beta-Si3N4, Pd replacing Si, charge -2, spin 1, about Cs symmetry, nucleus: Si with 4 N at 1.66 to 1.75 Å, 3.19 Å from the atom with the most spin, mean of 2 alike by DFT-HSE06 -> net unpaired spin inside the atomic Voronoi polyhedron 0.012 electrons, PAW-sphere s spin population of the atom -0.001 electrons, atomic p spin population ρp (PAW sphere) 0.002 electrons, d-projected spin magnetization within the atom's PAW sphere 0.006 electrons
magnesium oxide (MgO), C replacing O, net spin 0 μB at charge +6 and 1 μB at charge +5 by DFT-r2SCAN (remark: it has rearranged away from the named sites; one charge is never the lowest (negative U); an unsure charge correction; one charge would lose its carrier to a band; such values missed their lab check) -> ħω_eff, charge state q = +6, along the +6/+5 configuration coordinate 64 meV, reorganization energy in charge state +5, from the optimized geometry of charge state +6 2.13 eV, mean number of phonons emitted (Huang–Rhys factor) on relaxing in charge state +5 from the charge +6 geometry 29, ħω_eff, charge state q = +5, along the +6/+5 configuration coordinate 71 meV, emission bandwidth at 0 K for electron capture by a center of charge +6 0.76 eV
an O vacancy with added N near the interface of HfO2/SiO2 on Si(001), 0.1 Å into the amorphous SiO2 from interface 1, the upper (001) face of Si against SiO2 by DFT-HSE06 (remark: one site in one model; not checked against measurements) -> Eb(N) at constant q = 0 (vs. free N atom, Eb > 0 means bound) 5.03 eV, Eb(N) at constant q = -1 (vs. free N atom, Eb > 0 means bound) 7.79 eV, binding energy relative to an isolated N atom with the Fermi level at the Si valence band maximum (positive = bound) 5.38 eV, BE relative to gas-phase atomic N (EF = (EC + EV)/2 of Si, positive = favorable binding) 5.22 eV, energy required to remove N as a free atom with EF at the bottom of the Si conduction band 5.79 eV
Mo(cyclo-CCHCHCHCHCH)(C6H6)* → Mo(C6H6)* + cyclo-CCHCHCHCHCH* on Mo(111) by harmonic transition-state theory on rev-vdW-DF2 (remark: this method missed its lab check on barriers; an adsorbate's ring lies on the surface, and has nearly left its metal) -> log10 of the rate constant of the forward reaction in s⁻¹ at 200 °C 11.1, log10 of the rate constant of the forward reaction in s⁻¹ at 300 °C 11.3, log10 of the rate constant of the forward reaction in s⁻¹ at 400 °C 11.5
adsorbed CH3OH on Ru(10-15) with preadsorbed O at 8.9 atoms/nm², 1.35 nm² cell by r2SCAN+rVV10//rev-vdW-DF2 (remark: the same calculation in rev-vdW-DF2 missed its lab check on clean surfaces; the search may have missed a lower arrangement of the layer) -> chemisorption or physisorption energy (negative if bound) -1.30 eV, coverage-induced change in adsorption energy from the clean surface (positive if weaker) -0.11 eV
alpha-Al2O3 in R-3c, interstitial Pt, net spin 1 μB at charge +3 and 0 μB at charge +2 by DFT-r2SCAN (remark: the same atoms are lower as another defect; a lower electronic state was found; such barriers missed their lab check, and real ones can be far lower) -> Marcus electron-capture barrier, q = +3 2.02 eV, classical barrier to hole trapping by the defect in charge state +2, from configuration-coordinate curves 0.06 eV, ΔEb for h⁺ capture (Marcus), initial charge state +2 0.04 eV
aqueous cleavage of the Si-N bond of Si(OPO(OH)2)(OH)2-NHSiH3 (a cluster model of nitride in phosphoric acid) by OH⁻ with N(CH3)4⁺, 3 further explicit waters, etchant at 1 mol/L, its parts already together, associative path by r2SCAN-D4/SMD//B3LYP-D4 (remark: this method missed its lab check; the change with temperature is unreliable; ωB97M-V's Si-N barriers are far below those from measured etch rates) -> lg(k/s⁻¹) per bond from Eyring theory at 80 °C and c(preassociated etchant) = 1 mol/L 3.8
CF4 on bare TiN(111) (Ti termination), coverage 1.08 per nm², intact by rev-vdW-DF2 (remark: the same calculation in r2SCAN+rVV10 missed its lab check) -> E_slab+ads − E_slab − E_ads,free -0.12 eV